Computed values

At the DFT-HSE06 level, a defect pair of a S substitutional and an Al substitutional in diamond (C) (charge 0, spin 1/2, about Cs symmetry, nucleus: C with 4 C at 1.52 to 1.57 Å, 2.48 Å from the atom with the most spin, mean of 2 alike) shows a principal ¹³C hyperfine value (smallest in size) of 30.0 MHz, a principal ¹³C hyperfine value (middle in size) of 31.1 MHz, a principal ¹³C hyperfine value (largest in size) of 33.5 MHz and a core-polarization part of the isotropic ¹³C hyperfine coupling of 1.00 MHz.

At the DFT-HSE06 level, Pd on Si's site in 4H-SiC (P63mc) (4H polytype, charge +1, spin 1/2, on the hexagonal site of Si, about C3v symmetry, nucleus: C with 4 Si at 1.88 to 1.89 Å, 2.95 Å from the atom with the most spin, mean of 3 alike) shows a principal ¹³C hyperfine value (smallest in size) of 7.33 MHz, a principal ¹³C hyperfine value (middle in size) of 7.46 MHz, a principal ¹³C hyperfine value (largest in size) of 15.2 MHz and a core-polarization part of the isotropic ¹³C hyperfine coupling of -2.54 MHz.